Simulation summary

crystal & system & functional & remark & net Bader charge of the tungsten atom under attack [e] & AIM charge on the departing oxygen atom [e] \\
\hline
WO3 in the amorphous state & reaction W-O + HCl → W-Cl + H-O of one molecule with one W-O bond, at one 1.81 Å bond picked as typical, with the attacked W bonded to 4 O, and the leaving O to 2 W at an angle of 124° to the bond, before the molecule comes & r²SCAN+rVV10 & a learned potential made the glass; its cells are open ones, with large voids & 2.90 & -1.08 \\